Computed values

LDA gives monoclinic Ge2CSn3Si2 (Cm) (remark: doubtful: it includes the strain energy of another functional's geometry) an E_mix (ref. Ge3Sn3Si2 and C3Sn3Si2, both Cm) of 50.66 meV/atom.